Computed values

Sr3Li4Sb4 [Immm, #71] (crystal structure from r²SCAN, cell edges a, b, c in order of increasing length) was studied in LAK + Boltzmann transport with a constant mean free path (remark: the same calculation in r2SCAN missed its lab check; without dispersion, so weakly bound layers or chains may lie too far apart; its Fermi surface is small, so slight doping could change this greatly; so anisotropic that a polycrystal's value can lie far from the mean), where its 1/(e·abs(mean RH)) at 295 K equals 0.0600 ×10²² cm⁻³ and its μH/λ at 295 K (mean free path λ in nm) equals 4.31 cm²/(V s).

Within r²SCAN + SOC + Boltzmann transport with a constant mean free path, InPt4La [F-43m, #216] (geometry optimized at the r²SCAN level) (remark: the same calculation in r2SCAN missed its lab check; the mean Hall coefficient's sign depends on the scattering that is assumed) is found to have a 1/(e·abs(mean RH)) at 295 K of 4.81 ×10²² cm⁻³ and a μH/λ at 295 K (mean free path λ in nm) of 0.538 cm²/(V s).

Within PBEsol + Boltzmann transport with a constant mean free path, orthorhombic CuSe (crystal structure from r²SCAN, cell edges a, b, c in order of increasing length) (remark: the same calculation in r2SCAN missed its lab check; so anisotropic that a polycrystal's value can lie far from the mean) is found to have a 1/(e·abs(mean RH)) at 295 K of 1.09 ×10²² cm⁻³ and a μH/λ at 295 K (mean free path λ in nm) of 2.35 cm²/(V s).

Within r²SCAN + Boltzmann transport with a constant mean free path, NiLu [Pnma, #62] (structure optimized with r2SCAN, axes chosen so that a > c > b) (remark: this method missed its lab check; the bands' parts of the mean Hall coefficient nearly cancel, so unequal scattering could change even its sign; so anisotropic that a polycrystal's value can lie far from the mean) is found to have a 1/(e·abs(mean RH)) at 295 K of 12.7 ×10²² cm⁻³ and a μH/λ at 295 K (mean free path λ in nm) of 0.355 cm²/(V s).

Within LAK + Boltzmann transport with a constant mean free path, PdMg2Sr [Cmcm, #63] (relaxed using the r2SCAN functional, a the shortest axis and b the longest) (remark: the same calculation in r2SCAN missed its lab check; so anisotropic that a polycrystal's value can lie far from the mean) is found to have a 1/(e·abs(mean RH)) at 295 K of 5.07 ×10²² cm⁻³ and a μH/λ at 295 K (mean free path λ in nm) of 0.795 cm²/(V s).

Within LAK + Boltzmann transport with a constant mean free path, Au2CaGe2 [I4/mmm, #139] (geometry optimized at the r²SCAN level) (remark: the same calculation in r2SCAN missed its lab check) is found to have a 1/(e·abs(mean RH)) at 295 K of 8.30 ×10²² cm⁻³ and a μH/λ at 295 K (mean free path λ in nm) of 0.519 cm²/(V s).

Ni4LaB [P6/mmm, #191] (geometry optimized at the r²SCAN level) was studied in r²SCAN + SOC + Boltzmann transport with a constant mean free path (remark: the same calculation in r2SCAN missed its lab check; so anisotropic that a polycrystal's value can lie far from the mean), where its 1/(e·abs(mean RH)) at 295 K equals 2.22 ×10²² cm⁻³ and its μH/λ at 295 K (mean free path λ in nm) equals 1.67 cm²/(V s).

Within LAK + Boltzmann transport with a constant mean free path, CuBaN [C2/c, #15] (structure optimized with r2SCAN, axes chosen so that a > c > b) (remark: the same calculation in r2SCAN missed its lab check; its Fermi surface is small, so slight doping could change this greatly; it has a gap, or nearly one, in some functional, so may be no metal; so anisotropic that a polycrystal's value can lie far from the mean) is found to have a 1/(e·abs(mean RH)) at 295 K of 0.00387 ×10²² cm⁻³ and a μH/λ at 295 K (mean free path λ in nm) of 8.34 cm²/(V s).

CoHfP [Pnma, #62] (r2SCAN-relaxed structure, b < a < c) was studied in HSE06 + Boltzmann transport with a constant mean free path (remark: the same calculation in r2SCAN missed its lab check; its Fermi surface is small, so slight doping could change this greatly), where its 1/(e·abs(mean RH)) at 295 K equals 0.166 ×10²² cm⁻³ and its μH/λ at 295 K (mean free path λ in nm) equals 1.96 cm²/(V s).

β-NbPd3 [Pmmn] (r2SCAN structure, axes c < a < b) was studied in HSE06 + Boltzmann transport with a constant mean free path (remark: the same calculation in r2SCAN missed its lab check; so anisotropic that a polycrystal's value can lie far from the mean), where its 1/(e·abs(mean RH)) at 295 K equals 3.65 ×10²² cm⁻³ and its μH/λ at 295 K (mean free path λ in nm) equals 0.818 cm²/(V s).

Within PBEsol + Boltzmann transport with a constant mean free path, Ir2BaSi2 [P21/c, #14] (structure optimized with r2SCAN, axes chosen so that a > c > b) (remark: the same calculation in r2SCAN missed its lab check; so anisotropic that a polycrystal's value can lie far from the mean) is found to have a 1/(e·abs(mean RH)) at 295 K of 2.14 ×10²² cm⁻³ and a μH/λ at 295 K (mean free path λ in nm) of 0.852 cm²/(V s).

AuMg3 [P-3c1, #165] (geometry optimized at the r²SCAN level) was studied in r²SCAN + SOC + Boltzmann transport with a constant mean free path (remark: the same calculation in r2SCAN missed its lab check), where its 1/(e·abs(mean RH)) at 295 K equals 4.40 ×10²² cm⁻³ and its μH/λ at 295 K (mean free path λ in nm) equals 0.787 cm²/(V s).

Within r²SCAN + Boltzmann transport with a constant mean free path, Sn6Au4K [Fddd, #70] (crystal structure from r²SCAN, cell edges a, b, c in order of increasing length) (remark: this method missed its lab check; so anisotropic that a polycrystal's value can lie far from the mean) is found to have a 1/(e·abs(mean RH)) at 295 K of 0.901 ×10²² cm⁻³ and a μH/λ at 295 K (mean free path λ in nm) of 2.62 cm²/(V s).

Within PBEsol + Boltzmann transport with a constant mean free path, AlLu [Pbcm, #57] (geometry optimized at the r²SCAN level, axis convention c < a < b) (remark: the same calculation in r2SCAN missed its lab check; the mean Hall coefficient's sign depends on the scattering that is assumed) is found to have a 1/(e·abs(mean RH)) at 295 K of 30.9 ×10²² cm⁻³ and a μH/λ at 295 K (mean free path λ in nm) of 0.0964 cm²/(V s).

Os8Y3B6 [Fmmm, #69] (crystal structure from r²SCAN, cell edges a, b, c in order of increasing length) was studied in r²SCAN + SOC + Boltzmann transport with a constant mean free path (remark: the same calculation in r2SCAN missed its lab check), where its 1/(e·abs(mean RH)) at 295 K equals 3.40 ×10²² cm⁻³ and its μH/λ at 295 K (mean free path λ in nm) equals 0.845 cm²/(V s).

Ga6PdLa [P4/mmm, #123] (geometry optimized at the r²SCAN level) was studied in PBEsol + Boltzmann transport with a constant mean free path (remark: the same calculation in r2SCAN missed its lab check; so anisotropic that a polycrystal's value can lie far from the mean), where its 1/(e·abs(mean RH)) at 295 K equals 1.18 ×10²² cm⁻³ and its μH/λ at 295 K (mean free path λ in nm) equals 3.15 cm²/(V s).

InNiLa [P-62m, #189] (geometry optimized at the r²SCAN level) was studied in r²SCAN + Boltzmann transport with a constant mean free path (remark: this method missed its lab check; so anisotropic that a polycrystal's value can lie far from the mean), where its 1/(e·abs(mean RH)) at 295 K equals 2.03 ×10²² cm⁻³ and its μH/λ at 295 K (mean free path λ in nm) equals 1.85 cm²/(V s).

Within LAK + Boltzmann transport with a constant mean free path, AuNaGe [Imm2, #44] (crystal structure from r²SCAN, cell edges a, b, c in order of increasing length) (remark: the same calculation in r2SCAN missed its lab check; so anisotropic that a polycrystal's value can lie far from the mean) is found to have a 1/(e·abs(mean RH)) at 295 K of 2.05 ×10²² cm⁻³ and a μH/λ at 295 K (mean free path λ in nm) of 1.59 cm²/(V s).

Within r²SCAN + Boltzmann transport with a constant mean free path, Ni2HfSi2 [I4/mmm, #139] (geometry optimized at the r²SCAN level) (remark: this method missed its lab check) is found to have a 1/(e·abs(mean RH)) at 295 K of 8.36 ×10²² cm⁻³ and a μH/λ at 295 K (mean free path λ in nm) of 0.767 cm²/(V s).

Within r²SCAN + SOC + Boltzmann transport with a constant mean free path, cubic Laves phase Pd2Ca (geometry optimized at the r²SCAN level) (remark: the same calculation in r2SCAN missed its lab check) is found to have a 1/(e·abs(mean RH)) at 295 K of 5.15 ×10²² cm⁻³ and a μH/λ at 295 K (mean free path λ in nm) of 0.753 cm²/(V s).

Within PBEsol + Boltzmann transport with a constant mean free path, NiWP2 [P63/mmc, #194] (geometry optimized at the r²SCAN level) (remark: the same calculation in r2SCAN missed its lab check) is found to have a 1/(e·abs(mean RH)) at 295 K of 2.25 ×10²² cm⁻³ and a μH/λ at 295 K (mean free path λ in nm) of 1.41 cm²/(V s).

Within r²SCAN + Boltzmann transport with a constant mean free path, La4C2Cl5 [Immm, #71] (crystal structure from r²SCAN, cell edges a, b, c in order of increasing length) (remark: this method missed its lab check; without dispersion, so weakly bound layers or chains may lie too far apart; may not be converged; so anisotropic that a polycrystal's value can lie far from the mean; numerically unsure, as it hardly conducts in one direction) is found to have a 1/(e·abs(mean RH)) at 295 K of 1.09 ×10²² cm⁻³.

LaB6 [Pm-3m, #221] (geometry optimized at the r²SCAN level) was studied in PBEsol + Boltzmann transport with a constant mean free path (remark: the same calculation in r2SCAN missed its lab check), where its 1/(e·abs(mean RH)) at 295 K equals 3.63 ×10²² cm⁻³ and its μH/λ at 295 K (mean free path λ in nm) equals 1.05 cm²/(V s).

B2 RuAl [Pm-3m] (r2SCAN structure) was studied in r²SCAN + SOC + Boltzmann transport with a constant mean free path (remark: the same calculation in r2SCAN missed its lab check), where its 1/(e·abs(mean RH)) at 295 K equals 4.45 ×10²² cm⁻³ and its μH/λ at 295 K (mean free path λ in nm) equals 2.45 cm²/(V s).

Zn3Y [Pnma, #62] (r2SCAN-relaxed structure, b < a < c) was studied in PBEsol + Boltzmann transport with a constant mean free path (remark: the same calculation in r2SCAN missed its lab check), where its 1/(e·abs(mean RH)) at 295 K equals 1.89 ×10²² cm⁻³ and its μH/λ at 295 K (mean free path λ in nm) equals 1.89 cm²/(V s).

YZn5 [P6/mmm] (r2SCAN structure) was studied in HSE06 + Boltzmann transport with a constant mean free path (remark: the same calculation in r2SCAN missed its lab check), where its 1/(e·abs(mean RH)) at 295 K equals 3.00 ×10²² cm⁻³ and its μH/λ at 295 K (mean free path λ in nm) equals 1.48 cm²/(V s).

ZnIr2B2 [I4/mmm, #139] (geometry optimized at the r²SCAN level) was studied in r²SCAN + Boltzmann transport with a constant mean free path (remark: this method missed its lab check; the bands' parts of the mean Hall coefficient nearly cancel, so unequal scattering could change even its sign; so anisotropic that a polycrystal's value can lie far from the mean), where its 1/(e·abs(mean RH)) at 295 K equals 0.724 ×10²² cm⁻³ and its μH/λ at 295 K (mean free path λ in nm) equals 2.37 cm²/(V s).

TaSn2 [Fddd] (r2SCAN structure, axes a < b < c) was studied in r²SCAN + SOC + Boltzmann transport with a constant mean free path (remark: the same calculation in r2SCAN missed its lab check), where its 1/(e·abs(mean RH)) at 295 K equals 4.25 ×10²² cm⁻³ and its μH/λ at 295 K (mean free path λ in nm) equals 0.729 cm²/(V s).

Ca2N [R-3m, #166] (geometry optimized at the r²SCAN level) was studied in LAK + Boltzmann transport with a constant mean free path (remark: the same calculation in r2SCAN missed its lab check; without dispersion, so weakly bound layers or chains may lie too far apart; so anisotropic that a polycrystal's value can lie far from the mean), where its 1/(e·abs(mean RH)) at 295 K equals 2.04 ×10²² cm⁻³ and its μH/λ at 295 K (mean free path λ in nm) equals 0.939 cm²/(V s).

InRuSc2 [P4/mmm, #123] (geometry optimized at the r²SCAN level) was studied in r²SCAN + Boltzmann transport with a constant mean free path (remark: this method missed its lab check), where its 1/(e·abs(mean RH)) at 295 K equals 1.23 ×10²² cm⁻³ and its μH/λ at 295 K (mean free path λ in nm) equals 2.82 cm²/(V s).

Within LAK + Boltzmann transport with a constant mean free path, RuNbP [Pnma, #62] (r2SCAN-relaxed structure, b < a < c) (remark: the same calculation in r2SCAN missed its lab check; so anisotropic that a polycrystal's value can lie far from the mean) is found to have a 1/(e·abs(mean RH)) at 295 K of 4.93 ×10²² cm⁻³ and a μH/λ at 295 K (mean free path λ in nm) of 0.304 cm²/(V s).

Within r²SCAN + Boltzmann transport with a constant mean free path, InPdSr [Pnma, #62] (r2SCAN-relaxed structure, b < a < c) (remark: this method missed its lab check; the bands' parts of the mean Hall coefficient nearly cancel, so unequal scattering could change even its sign; so anisotropic that a polycrystal's value can lie far from the mean) is found to have a 1/(e·abs(mean RH)) at 295 K of 9.48 ×10²² cm⁻³ and a μH/λ at 295 K (mean free path λ in nm) of 0.339 cm²/(V s).